First-principles data

| Compound | Case | Functional | Remark | q$_{Bader}$(Al) [e] | Σq_Bader over the ligands [e] | Outward relaxation of the Al atom [Å] | Shortest aluminum–surface bond length [Å] | no. of Al-surface bonds left |
|---|---|---|---|---|---|---|---|---|
| α-AlF$_3$(01$\bar{1}$2) carrying one AlF$_3$ adspecies | added Al atom (originally bonded to 5 F) carrying 3 acac (the surface has 3 F fewer), 1.92 nm² supercell | r2SCAN+rVV10 | a state may be metastable; crowded by its periodic images | 2.61 | -2.51 | 0.69 | 1.78 | 1 |